LDA predicts that In2GaAl3N6 in P3m1 (remark: doubtful: it includes the strain energy of another functional's geometry) has a ΔEf of -1.0 eV per atom.

HSE06 gives RbLiSnCl6 in #149 (+1.6% biaxial strain in the (0001) plane) (remark: without LO-TO splitting) an ω_max(Γ) of 314 cm-1.

HSE06 gives Gd2Ni2GeSi in #187 a magnetization M of 2.6 μB/atom.

HSE06 gives Ti3Cu4 in #139 a calculated VBM–CBM gap of 0.0 eV.